DFT results

1. Hf(SeO3)2 (10-2) (No. 14), outermost layer half a plane of HfSe2, subsurface O, from the bulk band edges: r2SCAN meta-GGA ionization energy 7.19 eV